formula	symmetry	system	functional	¹⁷O isotropic hyperfine coupling constant [MHz]	A_dip(¹⁷O) (A∥ = A_iso + 2A_dip) [MHz]	oxygen-17 quadrupole coupling constant (QCC) [MHz]	EFG asymmetry parameter η	∫(ρ↑ − ρ↓) dV over the atom's Voronoi cell [electrons]	s-orbital spin population in the atom's PAW sphere [electrons]
monoclinic HfO2	P21/c	Os on Hf's site, charge 0, spin 1, about C1 symmetry, nucleus: O with 1 Os at 1.94 Å and 2 Hf at 2.06 to 2.17 Å, 1.94 Å from the atom with the most spin	DFT-HSE06	-3.79	-5.27	-4.14	0.41	0.112	0.001